Compound & System & Method & Remark & Result \\
\hline
otherwise H-passivated Si(110) surface & reaction CH3* + H* → CH4(g) (recombinative desorption) at two top atoms that surface each other across a trough (Ge-CH3 and Ge-H), 1.25 nm² simulation cell & transition-state theory on HSE06-D3(BJ)//r2SCAN+rVV10 & r2SCAN+rVV10 missed its lab check on barriers; a state with two lone dangling bonds may have a lower, spin-polarized form & log10 of the rate constant of crossing the barrier in s⁻¹ (from the start of the path, 400 °C) -4.9; log10 of the rate constant of crossing the barrier in s⁻¹ (from the start of the path, 600 °C) -0.8; log10 of the rate constant of crossing the barrier in s⁻¹ (from the start of the path, 800 °C) 1.8; log10 of the rate constant of crossing the barrier in s⁻¹ (from the start of the path, 1000 °C) 3.6 \\
H-terminated Si(100)-(2×1), one H per dimer atom & etch step (*Si)SiF3 → *SiF + SiF2(g) (SiF2 leaving; once the site has reacted with 2 HF), in-plane supercell area: 1.18 nm2 & transition-state theory on RPBE//r2SCAN+rVV10 & r2SCAN+rVV10 missed its lab check on barriers & log10 of the rate constant of crossing the barrier in s⁻¹ (25 °C) -18.6; log10 of the rate constant of crossing the barrier in s⁻¹ (250 °C) -4.8; log10 of the rate constant of crossing the barrier in s⁻¹ (600 °C) 2.6 \\
α-cristobalite SiO2(101) with 4.9 single silanols per nm² & reaction La-O-H* + HfCl4 → La-O-HfCl3* + HCl (next cycle's ligand exchange; following O-H* + LaCp3 → O-La(C5H5)2* + CpH and then O-La(C5H5)2* + H2O → O-La(C5H5)(OH)* + CpH and then O-La(C5H5)(OH)* + H2O → O-La(OH)2* + CpH; the grafted La is bonded to two O and two OH of the surface), 1.63 nm² cell & transition-state theory on HSE06-D3(BJ)//r2SCAN+rVV10 & r2SCAN+rVV10 missed its lab check on barriers; a higher saddle may lie on the way; a lower path may exist; other bonds change too; the products lie above the transition state; the reference surface relaxed to a lower form & log10 of the rate constant of crossing the barrier in s⁻¹ (from the adsorbed state, 100 °C) -12.5; log10 of the rate constant of crossing the barrier in s⁻¹ (from the adsorbed state, 200 °C) -7.1; log10 of the rate constant of crossing the barrier in s⁻¹ (from the adsorbed state, 300 °C) -3.5; log10 of the rate constant of crossing the barrier in s⁻¹ (from the adsorbed state, 400 °C) -1.0 \\